First-principles data

When a ferroelectric o-phase (Pca21) Hf0.5Zr0.5O2 (001) layer between two grounded Ti-terminated TiN (111) contacts (8 cation planes (ordered alloy), rock-salt TiN under strain to fit the film, abrupt single-domain interfaces, polarization taken relative to cubic fluorite, Al for the metal of the electrode's first plane at the top interface, polarized away from the top interface) is calculated with r²SCAN+rVV10 (remark: not checked against measurements; the film became distorted at an interface), the out-of-plane electric field in the film (negative if it opposes the polarization) is -2.5 MV/cm.

When the Mo/o-Hf0.5Zr0.5O2/Mo stack in short circuit ((001)-oriented Pca2_1 film, (110)-oriented metal) (8 cation planes thick, ordered alloy, bcc Mo strained to fit the film, abrupt single-domain model, polarization counted from cubic fluorite, with Zr in place of all the outermost cations at its top interface, polarized toward the top interface) is calculated with PBEsol on r²SCAN+rVV10 geometries (remark: not checked against measurements), the out-of-plane electric field in the film (negative if it opposes the polarization) is 2.9 MV/cm.

When a shorted capacitor of polar (Pca21) ZrO2 (001) between Mo(110) electrodes (8 cation planes thick, bcc Mo strained to fit the film, abrupt single-domain model, polarization counted from cubic fluorite, with 1/2 O removed and 1/2 F added for each outermost cation at its top interface, polarized away from the top interface) is calculated with TASK on r²SCAN+rVV10 geometries (remark: not checked against measurements), the out-of-plane electric field in the film (negative if it opposes the polarization) is 0.4 MV/cm.

When the Ag(001)/P4mm-PbTiO3(001)/Ag(001) junction in short circuit (film of 16 cation planes, TiO2 (bottom) and PbO (top) terminations, fcc Ag electrodes coherently strained to the film, sharp interfaces, monodomain, spontaneously switched from P down to P up) is calculated with LDA on r²SCAN+rVV10 geometries (remark: not checked against measurements; the electrode is strained by up to 5.0%; sensitive to the k-mesh; a band edge is near the Fermi level in r2SCAN+rVV10, so carriers may spill into the film), the out-of-plane electric field in the film (negative if it opposes the polarization) is -2.7 MV/cm.